Simulation summary

Al dopant on the Zr site at the 180° (010) domain wall in orthorhombic Pca2_1 ZrO$_2$, with the tetragonal pattern kept and the polar layers in register, charge -1, defect at (0, 0, 0) of the non-polar parent's cell, one defect per 54 Å² of wall, wall moving with oxygen staying in its cation tetrahedron
functional: HSE06 on r2SCAN+rVV10 geometries
remark: not checked against measurements; the wall slides freely from some places; uncorrected for its images' field, which can attract the wall
barrier to the wall stepping through the defect in the more favourable direction: 0.123 eV
ΔE‡ of the domain-wall step through the defect, harder direction: 0.259 eV
ΔE$_{barrier}$ for the DW to pass the defect, overall, easier direction: 0.461 eV
ΔE$_{barrier}$ for the DW to pass the defect, overall, harder direction: 0.462 eV

non-crystalline Ta$_2$O$_5$ with 4.7 surface OH groups per square nanometer, tetrakis(dimethylamido)hafnium adsorbed on a full inhibitor layer of acetic acid (bound by AcOH + OH* → C2H3O2* + H2O; 3.9 per nm²), 1.27 nm² cell, gas at 10 Pa
functional: transition-state theory on HSE06-D3(BJ)//r2SCAN+rVV10
remark: not checked against measurements; one patch of a glass that a learned potential made; the slab has a lower form; with estimated vibrations
base-10 logarithm of the equilibrium fractional coverage of the intact adsorbate at 250 °C, without reactions: -10.9

O in place of one Si atom 4.1 Å below the Si-terminated NbSi2(10-12) surface, O relaxes off the site
functional: BEEF-vdW on rescaled rev-vdW-DF2 geometries
remark: the same calculation in rev-vdW-DF2 missed its lab check on pure metals
incorporation energy of O in place of Si (vs. gaseous H$_2$O less H$_2$ for O, crystalline Si for the removed atom): 2.86 eV

gas-phase reaction InMe2(OMe) → InHMe2 + HCHO
functional: ωB97M-V//PBE0-D3(BJ)
remark: not checked against measurements; the saddle lies below the separated products
enthalpy of activation, ΔH‡, at T = 298 K for one step: 122.7 kJ/mol
one-step Gibbs energy of the transition state relative to the reactants at 298 K and 1 bar: 126 kJ/mol
one-step Gibbs energy of the transition state relative to the reactants at 500 K and 1 bar: 128 kJ/mol
one-step Gibbs energy of the transition state relative to the reactants at 700 K and 1 bar: 129 kJ/mol

amorphous InGaZnO$_4$ with a low mass density of 4.75 g cm⁻³, Zn atom (bonded to 3 O and 1 H; to 4 O without the defect; 1.79 Å from the defect) at an O vacancy holding one H (charge +1; as H on metal; the missing O was bonded to 1 In, 1 Ga and 1 Zn; nearest metals Zn at 1.8 Å, Ga at 2.2 Å, In at 2.2 Å, Ga at 3.2 Å and Zn at 3.7 Å)
functional: DFT (r2SCAN)
remark: such values missed their lab check; a learned potential made the glass
⁶⁷Zn quadrupole coupling C_Q (eQV_zz/h): 25.5 MHz
EFG asymmetry parameter η: 0.18

clean copper (111) surface, reaction HfCpCl3 → Hf(C5H5)Cl2* + Cl* (HfCpCl3 = trichloro(cyclopentadienyl)hafnium) at a full inhibitor layer of aniline (bound by aniline → C6H6N* + ½ H2; 5.4 per nm²), less one molecule per cell,, 1.48 nm² cell, gas at 10 Pa
functional: transition-state theory on rev-vdW-DF2//r2SCAN+rVV10
remark: not checked against measurements; the product can fall back, so it assumes a further step that takes 1 s; with estimated vibrations
log10(r$_{net}$ / s⁻¹) per site at 150 °C, competing reactions neglected: -22.1
log10(r$_{net}$ / s⁻¹) per site at 250 °C, competing reactions neglected: -18.2
log10(r$_{net}$ / s⁻¹) per site at 350 °C, competing reactions neglected: -16.6

reaction Al(dmap)I2* → AlI2* + dmap* on Al/Ni-terminated NiAl(110), dmap: 1-dimethylamino-2-propoxide
functional: harmonic transition-state theory on rev-vdW-DF2
remark: this method missed its lab check on barriers; the barrier may be far too high, as the path may not begin at the reactant's lowest pose; DFT didn't follow the whole path
300 °C reverse rate constant per site at unit coverages, log10(k/s⁻¹): 8.0
log10 of the fraction of gas-phase collisions with the surface that lead to reaction at 300 °C: -0.1

amorphous In-Ga-Zn oxide (In:Ga:Zn = 1:2:1), Zn atom (bonded to 4 O at 1.93 to 2.05 Å), defect-free, quenched sample 3
functional: r2SCAN with semicore states
remark: such values missed their lab check; a learned potential made the glass
⁶⁷Zn quadrupole coupling C_Q (eQV_zz/h): 15.4 MHz